Simulation summary

At the the RPA on a reaction (on r²SCAN's orbitals, with some energies from r²SCAN) level, the magnesium rhodium hydride Mg3Rh2H12 [Pn-3] (remark: from its rivals) shows an average H2 desorption energy for complete release (RPA) of 0.36 eV per molecule.